Calculated properties

We ran rev-vdW-DF2//r²SCAN+rVV10 on the removal of one surface atom as SiS(g) on S/CoSi2(111) (Si-Co-Si trilayer termination) at 0.9 S nm⁻², from the clean surface (surface area of 1.10 nm² per cell) (remark: not checked against measurements; an upper bound) and found that its lowest removal energy found among the sites, with any ligands supplied by the surface is 3.89 eV. We ran rev-vdW-DF2//r²SCAN+rVV10 on the removal of one surface atom as Si(g) on initially bare Si(100), with buckled dimers (p(2×2)), after adsorbing 13.5 N per nm² (1.18 nm² cell) (remark: not checked against measurements; a rebuilt layer, which a real surface needn't reach; an upper bound) and found that its lowest removal energy found among the sites, with any ligands supplied by the surface is 5.39 eV. When the removal of one surface atom as RuBr4(g) on initially bare Ru(10-10), after adsorbing 8.7 Br per nm² (0.92 nm² cell) is calculated with RPBE//r²SCAN+rVV10 (remark: not checked against measurements; an upper bound; its electronic state is in doubt; r2SCAN+rVV10's magnetism here may be an artefact), the lowest removal energy found among the sites, with any ligands supplied by the surface is 5.01 eV. When the removal of one surface atom as GeCl(g) on Ge(100)-(2×1), with one Cl on each dimer atom (1.28 nm² cell) is calculated with RPBE//r²SCAN+rVV10 (remark: not checked against measurements; an upper bound), the lowest removal energy found among the sites, with any ligands supplied by the surface is 3.36 eV. When the removal of one surface atom as CH2(g) on H-saturated diamond(100)-(2×1) (one H per dimer atom) bearing 2.0 adsorbed HCl per nm² (surface area of 1.01 nm² per cell) is calculated with RPBE//r²SCAN+rVV10 (remark: not checked against measurements; a rebuilt layer, which a real surface needn't reach; an upper bound), the lowest removal energy found among the sites, with any ligands supplied by the surface is 5.07 eV. We ran r²SCAN+rVV10 on the removal of one surface atom as Rh(g) on Rh(100) surface carrying 0.9 adsorbed sulfur atoms per nm², with no termination before adsorption (surface area of 1.15 nm² per cell) (remark: not checked against measurements; an upper bound; its electronic state is in doubt) and found that its lowest removal energy found among the sites, with any ligands supplied by the surface is 6.75 eV. We ran RPBE//r²SCAN+rVV10 on the removal of one surface atom as LaCl3(g) on initially clean hexagonal La2O3(0001) slab in which 3.3 O nm⁻² have each been replaced by 2 Cl (surface area of 1.20 nm² per cell) (remark: not checked against measurements; a rebuilt layer, which a real surface needn't reach; an upper bound) and found that its lowest removal energy found among the sites, with any ligands supplied by the surface is 4.01 eV. When the removal of one surface atom as NH3(g) on rearranged form of amorphous Si3N4 with F and NH, after adsorbing 0.9 HF per nm² (surface area of 1.16 nm² per cell) is calculated with r²SCAN+rVV10 (remark: not checked against measurements; a rebuilt layer, which a real surface needn't reach; an upper bound; one patch of a glass that a learned potential made), the lowest removal energy found among the sites, with any ligands supplied by the surface is 4.84 eV. We ran r²SCAN+rVV10 on the removal of one surface atom as AgBr(g) on initially bare Ag(111), after adsorbing 10.4 Br per nm² (0.86 nm² cell) (remark: not checked against measurements; a rebuilt layer, which a real surface needn't reach; an upper bound) and found that its lowest removal energy found among the sites, with any ligands supplied by the surface is 2.08 eV. When the removal of one surface atom as SrCl2(g) on SrO-terminated, hydroxylated and reconstructed tetragonal SrTiO3(001) surface with two-Sr-bridging OH and lattice OH, after exchanging 1.7 OH per nm² for Cl (surface area of 1.21 nm² per cell) is calculated with r²SCAN+rVV10 (remark: not checked against measurements; an upper bound), the lowest removal energy found among the sites, with any ligands supplied by the surface is 4.81 eV. When the removal of one surface atom as ZrF4(g) on rearranged configuration of clean monoclinic ZrO2(001) after F-for-O substitution (11.2 O nm⁻², 2 F per O) (surface area of 1.07 nm² per cell) is calculated with RPBE//r²SCAN+rVV10 (remark: not checked against measurements; a rebuilt layer, which a real surface needn't reach; an upper bound), the lowest removal energy found among the sites, with any ligands supplied by the surface is 2.60 eV. We ran r²SCAN+rVV10 on the removal of one surface atom as SiF4(g) on α-quartz SiO2(0001) carrying 9.7 F/nm², where 4.2 O/nm² were each replaced by 2 F (surface area of 1.44 nm² per cell) (remark: not checked against measurements; an upper bound) and found that its lowest removal energy found among the sites, with any ligands supplied by the surface is 1.86 eV.